DFT results

[r2SCAN+rVV10] Mg-doped layered hexagonal ZnO (50% of cation sites, layers held flat), film constrained in plane to the (0001) net of the wurtzite phase, equibiaxial strain +3%, alloy modeled by one Zn24Mg24O48 SQS: Zn effective coordination number = 4.1, mean bond length around Zn = 1.977 angstrom, Mg effective coordination number = 4.4, mean bond length around Mg = 1.984 angstrom, O effective coordination number = 4.3, mean bond length around O = 1.981 angstrom
[r2SCAN+rVV10] zinc blende ZnO with uncompensated vacancies on 6.25% of the O sites, stress-free, Zn48O45 cell: Zn effective coordination number = 3.7, mean bond length around Zn = 1.966 angstrom, O effective coordination number = 4.0, mean bond length around O = 1.965 angstrom
[r2SCAN+rVV10] wurtzite Zn0.67Mg0.33O with La on 8.33% of the cation sites and compensating vacancies on 4.17% of the cation sites, stress-free, one quasi-random Zn26Mg16La4O48 cell: Zn effective coordination number = 4.0, mean bond length around Zn = 1.975 angstrom, Mg effective coordination number = 4.1, mean bond length around Mg = 1.980 angstrom, La effective coordination number = 4.4, mean bond length around La = 2.337 angstrom
[r2SCAN+rVV10] anatase cell of 16 TiO2 units in which zinc replaces 1 of the titanium atoms and 1 oxygen atom is missing, lowest-energy configuration found, zero stress, space group Pm (remark: not checked against measurements): effective coordination number (ECoN) of Zn = 4.6, maximum displacement d_max of Zn from its ideal site = 0.25 angstrom, maximum displacement d_max of O from its ideal site = 0.75 angstrom
[r2SCAN+rVV10] layered hexagonal (held flat) ZnO with Mg on 33.3% of the cation sites, clamped to the wurtzite phase's (0001) plane at 0% biaxial strain, one quasi-random Zn32Mg16O48 cell: Zn effective coordination number = 3.3, mean bond length around Zn = 1.886 angstrom, Mg effective coordination number = 3.9, mean bond length around Mg = 1.917 angstrom, O effective coordination number = 3.4, mean bond length around O = 1.896 angstrom
[r2SCAN+rVV10] polar o-ZrO2 with 3.12% of the cations replaced by Zn and 1.56% of the O sites left vacant as compensation, (111) growth plane, -2% biaxial strain, disorder represented by a single quasi-random Zr31ZnO63 supercell: Zn effective coordination number = 4.9, mean bond length around Zn = 2.066 angstrom, Zr effective coordination number = 6.7, mean bond length around Zr = 2.130 angstrom, O effective coordination number = 3.4, mean bond length around O = 2.128 angstrom
[r2SCAN+rVV10] wurtzite-type ZnO containing La at 12.5% of cation sites and charge-balancing cation vacancies at 6.25% of cation sites, 0 GPa, Zn39La6O48 quasirandom supercell, single configuration: Zn effective coordination number = 4.0, mean bond length around Zn = 1.973 angstrom, La effective coordination number = 4.9, mean bond length around La = 2.363 angstrom, O effective coordination number = 3.5, mean bond length around O = 1.989 angstrom
[r2SCAN+rVV10] Mg-doped wurtzite ZnO with Mg on 50% of cation sites, 0 GPa, Zn24Mg24O48 quasirandom supercell, single configuration: Zn effective coordination number = 4.0, mean bond length around Zn = 1.974 angstrom, Mg effective coordination number = 4.0, mean bond length around Mg = 1.963 angstrom, O effective coordination number = 4.0, mean bond length around O = 1.968 angstrom
[r2SCAN+rVV10] layered hexagonal (held flat) Zn0.67Mg0.33O with Ti on 2.08% of the cation sites and compensating vacancies on 2.08% of the cation sites, stress-free, one quasi-random Zn30Mg16TiO48 cell: Zn effective coordination number = 4.6, mean bond length around Zn = 2.032 angstrom, Mg effective coordination number = 4.8, mean bond length around Mg = 2.026 angstrom, Ti effective coordination number = 4.6, mean bond length around Ti = 1.895 angstrom
[r2SCAN+rVV10] Cd-doped wurtzite ZnO with Cd on 16.7% of cation sites, 0 GPa, Zn40Cd8O48 quasirandom supercell, single configuration: Zn effective coordination number = 4.0, mean bond length around Zn = 1.971 angstrom, Cd effective coordination number = 4.0, mean bond length around Cd = 2.172 angstrom, O effective coordination number = 3.9, mean bond length around O = 1.990 angstrom
[r2SCAN+rVV10] Cd-doped layered hexagonal ZnO (33.3% of cation sites, layers held flat), 0 GPa, Zn32Cd16O48 quasirandom supercell, single configuration: Zn effective coordination number = 4.2, mean bond length around Zn = 2.031 angstrom, Cd effective coordination number = 4.8, mean bond length around Cd = 2.225 angstrom, O effective coordination number = 4.2, mean bond length around O = 2.083 angstrom